DFT results

rhombohedral In3RuMg2 (R-3m) | r2SCAN | formation energy from the elements: -0.05 eV atom⁻¹
tetragonal GaVHf (P4/nmm) | r2SCAN | formation energy from the elements: -0.41 eV atom⁻¹
cubic ZnPbRb2F6 (Fm-3m), at 7.5 GPa | DD-PBE0 | calculated band gap E_g: 7.27 eV
trigonal Zn5CdSe3Te3 (P3m1) | r2SCAN | cell volume per atom: 26.6 Å³/atom